DFT results

Within harmonic transition-state theory on rev-vdW-DF2, dissociation of adsorbed RhH(PF3) into adsorbed Rh(PF3) and an adsorbed H atom on Si-terminated MnP-type RhSi(011) (axes b < a < c) (remark: this method missed its lab check on barriers) is found to have a decadic logarithm of the forward rate coefficient in s⁻¹ at 200 °C of 5.6, a decadic logarithm of the forward rate coefficient in s⁻¹ at 300 °C of 6.9, a decadic logarithm of the forward rate coefficient in s⁻¹ at 400 °C of 7.9 and a log10(k_rev/s⁻¹) at 300 °C, per site at unit coverages of 8.7. Within a mean-field microkinetic model on optB88-vdW//rev-vdW-DF2 (worse than guessing on published processes), thermally activated (plasma-free) ALD of IrAl on IrAl(110) exposing both Al and Ir, exposures in the order Ir(CH2CHCH2)3, AlI3, H2 (doses: 10 Pa for 2 s then 100 Pa for 10 s then 100 Pa for 10 s, with 5 s purges) (remark: this model missed its lab check; the model has no sink for the precursor's carbon, so any that stays limits growth; self-limited growth) is found to have a net Al GPC at 200 °C of 1.3 atoms/nm², a net Ir GPC at 200 °C of 1.3 atoms/nm², a net Al GPC at 300 °C of 1.3 atoms/nm², a net Ir GPC at 300 °C of 1.3 atoms/nm², a net Al GPC at 400 °C of 0.94 atoms/nm² and a net Ir GPC at 400 °C of 0.94 atoms/nm².